Simulation summary

At the HSEsol level, RaBaCd4As4 (P4/mmm) shows an E_f of -0.69 eV atom⁻¹. According to DFT (r2SCAN), CuFeSe₂ (copper iron selenide) (Fmm2) has an E_f of -0.33 eV atom⁻¹. According to r²SCAN+rVV10, RbY₂SbS₅ (P3) has an E_f of -1.66 eV atom⁻¹. According to r²SCAN+U, NaCoF₄ (P2₁/c) has an E_f of -2.48 eV atom⁻¹. At the DFT (r2SCAN) level, CaBe₂AsP (Pnma) shows an E_f of -0.78 eV atom⁻¹. At the r²SCAN+D4 level, Th₂SbON (I4̄m2) shows an E_f of -2.50 eV atom⁻¹. According to DFT (PBE), Ca₂CuO₂Br₂ (I4/mmm) has an E_f of -1.90 eV atom⁻¹. At the DFT (r2SCAN) level, Ca₂CdN₂ (I4/mmm) shows an E_f of -0.68 eV atom⁻¹. At the r²SCAN+rVV10 level, La₃I₅ (C2/m) shows an E_f of -1.51 eV atom⁻¹. At the DFT (r2SCAN) level, Eu2SiO4 (Fddd) shows an E_f of -3.19 eV atom⁻¹. According to r²SCAN+rVV10, KCo₂Se₂ (Pnma) has an E_f of -0.49 eV atom⁻¹. At the DFT (r2SCAN) level, Cr₂SbO₆ (P3̄1c) shows an E_f of -1.91 eV atom⁻¹. According to DFT (r2SCAN), CaFe₃N₄ (I4̄2m) has an E_f of -0.30 eV atom⁻¹. According to DFT (r2SCAN), RbMn₂PTe (I4mm) has an E_f of -0.79 eV atom⁻¹. At the r²SCAN+U level, LaSc₂UO₆ (Pmc2₁) shows an E_f of -3.75 eV atom⁻¹. At the HSEsol level, HfGeCl₈ (P1̄) shows an E_f of -1.51 eV atom⁻¹. According to DFT (r2SCAN), KInF₃ (Fm3̄m) has an E_f of -2.64 eV atom⁻¹. At the DFT (r2SCAN) level, Eu3ZnN (Pm-3m) shows an E_f of -0.57 eV atom⁻¹. At the r²SCAN+U level, Li3FeF6 (R3) shows an E_f of -2.97 eV atom⁻¹. At the HSE06+D3 level, matlockite-type barium fluoroiodide (P4/nmm) shows an E_f of -3.18 eV atom⁻¹. At the r²SCAN+U level, Sr2MnGaO5 (P4/mmm) shows an E_f of -2.56 eV atom⁻¹. According to DFT (r2SCAN), La₂AlGe₂ (Cmcm) has an E_f of -0.83 eV atom⁻¹. According to DFT (r2SCAN), Dy₂InGe₂ (P4/mbm) has an E_f of -0.81 eV atom⁻¹. According to hybrid DFT (HSE06), Cs₄Fe₂O₃Te₂ (P3̄m1) has an E_f of -1.40 eV atom⁻¹. At the r²SCAN+D4 level, HgCH₄ (P2₁/m) shows an E_f of 0.05 eV atom⁻¹. At the r²SCAN+U level, Sr₅Ni₂Fe₂O₁₁ (I4/mmm) shows an E_f of -2.24 eV atom⁻¹. According to DFT (r2SCAN), ReMnAl2 (P4mm) has an E_f of -0.23 eV atom⁻¹. At the r²SCAN+rVV10 level, In₅SnSb₃Te (P1) shows an E_f of -0.20 eV atom⁻¹. At the r²SCAN+rVV10 level, Cs2TiSb2S6 (P-3) shows an E_f of -1.05 eV atom⁻¹. In the lab, KOH(H2O) (phase not stated) shows a formation enthalpy of -179 kcal/mol (298.15 K). According to r²SCAN+rVV10, KOH·H₂O (Cm) has an E_f of -1.33 eV atom⁻¹. At the DFT (r2SCAN) level, GdFe₄Be₂Al₆ (Immm) shows an E_f of -0.27 eV atom⁻¹. At the DFT (PBE) level, ZrMnGe (Pnma) shows an E_f of -0.58 eV atom⁻¹.